the second transition state in the aqueous cleavage of the Si-N bond of Si(NH2)2(OH)-NHSiH3 (a cluster model of silicon nitride) by OH⁻, 3 further explicit waters, etchant at 1 mol/L, associative path; at this point: H transfer by ωB97M-V/SMD//B3LYP-D4 => bond order (Wiberg) of the Si–N linkage to the departing fragment 0.45, intrinsic atomic orbital (IAO) charge on the Si center 1.74 e, IAO-derived partial atomic charge on the N being displaced -1.04 e
amorphous HfO2 surface with an OH density of 6.7 nm⁻², reaction benzaldehyde → benzaldehyde* (bound by its C and its O), 1.19 nm² cell by r²SCAN+rVV10 (remark: this method missed its lab check on barriers; one patch of a glass that a learned potential made) => activation energy from the adsorbed state 0.58 eV, energy of the transition state with respect to the separated reactants -0.83 eV
zinc-blende GeSi, Nb-for-Si substitution, with the pure elements as reservoirs by HSE06 (remark: a hybrid suits this metal reservoir poorly; not checked against measurements) => defect formation enthalpy with the Fermi energy at midgap 2.91 eV, most stable charge state with the Fermi level at midgap -1 e, defect formation energy at the valence band maximum (q = +1) 2.92 eV, defect formation energy at the valence band maximum (q = 0) 2.96 eV, defect formation energy at the valence band maximum (q = -1) 3.46 eV
gas-phase dissociative electron attachment e⁻ + PMe2(NEt2) → PMe2 + NEt2⁻ by B2GP-PLYP-D3(BJ)//ωB97X-D3(BJ) (remark: not checked against measurements) => thermodynamic energy threshold E_thr at 0 K 2.22 eV
the gas-phase ligand exchange Ni(CH2CHCH2)Cp + AlI3 → NiCpI + Al(CH2CHCH2)I2 by ωB97X-D3(BJ) => entropy change of the reaction at 298 K and 1 bar 34.9 J/(mol K), zero-point energy correction to the reaction enthalpy -3.2 kJ/mol
ruthenium in place of aluminum at an asymmetric 52.2° Σ75 (3 -4 0)/(2 -11 10) grain boundary in RuAl with the CsCl structure, lowest arrangement found, 3.0 antisite atoms per nm² by LAK + Landauer transport (remark: the same calculation in r2SCAN missed its lab check on pure metals' clean boundaries; without spin, though a magnetic state lies lower) => Sharvin-corrected specific resistance 1.69 fΩ m², average probability that an electron coming from the (3 -4 0) grain is reflected 69.5 %, average probability that an electron coming from the (2 -11 10) grain is reflected 69.7 %, area-normalized Landauer conductance 0.4123 ×10¹⁵ S/m²
amorphous In-Ga-Zn-O (In:Ga:Zn = 1:2:1), O atom (bonded to 1 In and 2 Ga; 3.25 Å from the defect) at interstitial H (charge +1; as a hydroxyl; nearest metals Ga at 2.4 Å, In at 2.6 Å, In at 2.7 Å, In at 2.9 Å and In at 3.0 Å) by r²SCAN (remark: not checked against measurements; a learned potential made the glass; without the cell's charged background, about 0.2 eV higher per unit of positive charge; with the core hole its sign may differ) => O 1s XPS binding energy shift (initial-state approximation) referenced to the mean of all O sites in the defect-free film -0.12 eV, initial-state chemical shift of the O 1s XPS binding energy from the same atom's defect-free value 0.23 eV
a-In-Zn-O (cation ratio In:Zn = 1:1), O atom (neighbours Zn at 1.93 Å (which has 5 O), In at 2.12 Å (6 O), In at 2.15 Å (6 O), In at 2.27 Å (6 O)), defect-free, quenched sample 3 by LAK ΔSCF on r²SCAN geometries (remark: not checked against measurements; a learned potential made the glass) => O 1s BE shift vs. mean O BE of the defect-free film -0.14 eV
clean (0001) surface of ruthenium, reaction [C5H14NSi]* + Ti(NMe2)4 → NMe2* + [C5H14NSi]Ti(NMe2)3* (Ti(NMe2)4 = tetrakis(dimethylamido)titanium) at a full inhibitor layer of (dimethylamino)trimethylsilane (bound by SiMe3(NMe2) → SiC5H14N* + ½ H2; 1.9 per nm²), 1.57 nm² cell by r²SCAN+rVV10 (remark: not checked against measurements) => reaction energy from the separated reactants to the adsorbed products 0.10 eV
InGaZnO4 in the amorphous phase, Ga atom (bonded to 4 O at 1.80 to 1.85 Å) (the higher in coupling of 2 such), defect-free, quenched sample 5 by r²SCAN with semicore states (remark: such values missed their lab check; a learned potential made the glass) => ⁷¹Ga quadrupole coupling constant (C_Q) 16.4 MHz
amorphous SiC:H with a hydrogen content of 42 at.% (simulation cell Si40C44H60), one triplet O2 molecule, at one cell's bottleneck, centred 1.46 Å from the nearest atom of the undisturbed glass, closest contact O to H 2.11 Å, at the transition state by r²SCAN+rVV10 (remark: the glass is a bond-switching model; the search can miss sites where the gas takes an electron or reacts; the gas is partly an ion, which semilocal DFT favours; another electronic state may be lower) => atoms-in-molecules (AIM) net molecular charge -0.34 e, spin moment on the molecule normalized to the free-molecule value 0.81, intramolecular bond length 1.256 Å, maximum atomic displacement of the glass 0.68 Å, host strain energy 0.68 eV
amorphous In-Ga-Zn-O (In:Ga:Zn = 1:4:1), O atom (bonded to 1 In and 2 Ga; 3.39 Å from the defect) at interstitial H (charge +1; as a hydroxyl; nearest metals In at 2.4 Å, Ga at 2.5 Å, Ga at 2.6 Å, Ga at 2.8 Å and Ga at 3.0 Å) by LAK on r²SCAN geometries (remark: such values missed their lab check; a learned potential made the glass) => C_Q (e²qQ/h) of ¹⁷O 6.01 MHz
ZrO2 glass, one Ar atom, at one cell's lowest site, centred 2.31 Å from the nearest atom of the undisturbed glass, closest contact Ar to O 2.50 Å by r²SCAN+rVV10 (remark: not checked against measurements; a learned potential made the glass; bonds of the glass change) => E(host + dissolved gas) − E(host) − E(free gas) 1.25 eV, zero-point energy correction to the solution energy 0.04 eV
clean (110) surface of tungsten, reaction C3H9Si* + H2O → C3H10OSi + H* at a full inhibitor layer of chlorotrimethylsilane (bound by SiMe3Cl → SiC3H9* + Cl*; 2.0 per nm²), 1.48 nm² cell by r²SCAN+rVV10 (remark: this method missed its lab check on layers' densities and losses; a higher saddle may lie on the way) => energy of the transition state with respect to the separated reactants 0.06 eV, maximum activation energy from any minimum along the reaction path 1.76 eV
Hf substituting for Ru in amorphous Ru50Ta50, mean over sites by RPBE on r²SCAN geometries (remark: not checked against measurements; a learned potential made the glass; only 2 sites gave a value; sites were chosen for an easy hop of the host's atom) => binding energy to a neighboring Ru vacancy (positive = attractive) 0.26 eV, vacancy exchange barrier with a neighboring Ru vacancy 0.21 eV
cyclo[CCCHCHCH] adsorbed on Si/Ti-terminated C54-TiSi2(131) (axes a < b < c) by optB88-vdW//rev-vdW-DF2 (remark: the same calculation in rev-vdW-DF2 missed its lab check) => ΔE_f [CH4(g)/H2(g) reference] 4.48 eV